MnNiCu2 (I-4m2), (100) surface, 3.6 Å film by r²SCAN → density of states within about 0.2 eV of the Fermi level 0.474 states/eV per atom, largest spin moment on one atom 4.251 μB
BaIr (P63/mmc) by HSE06 → density of states within about 0.4 eV of the Fermi level 1.011 states/eV per atom
Ag2KRb3Sb2 (Pm), Ge substituting for Sb (GeSb) (site 2 of 2), 1 in every 8 substituted by TASK → net spin moment of the cell 1 μB, largest spin moment on one atom 0.298 μB
As2MgZr2 (100) (P4/mbm), slab thickness = 14.6 Å by r²SCAN → surface energy 1.56 J/m²